First-principles data

LiSePS [Pm] / r²SCAN / volume 19.4 Å³/atom
Hf$_{4}$RuRh$_{3}$ [Amm2] / PET-OMat-S (machine-learned potential) / bulk modulus K 178 GPa